{"compound": "vanadium molybdenum nitride VMoN2", "space_group": "P-3m1", "system": "(10-10) surface, 9.7 Å film", "method": "r2SCAN", "remark": "doubtful: it includes the strain energy of another functional's geometry", "surface energy σ [J/m2]": 2.2}